DFT results

crystal  space group  functional  result
TiRu2RhAl2  P2/m  MS-PBEl  density of states within about 0.4 eV of the Fermi level 0.414 states/eV per atom
Cs1 S2 Sn1 Te1  P1, No. 1  DFT-PBEsol  lowest optical phonon at the zone centre (negative if imaginary) 34.30 cm⁻¹
Cd2 Hg1 S1 Se2  P3m1, No. 156  Stillinger-Weber (force field)  bulk modulus 56 GPa
Ag2 Ba1 Mg1  R-3m, No. 166  DFT-PBEsol  volume 27.4 Å³/atom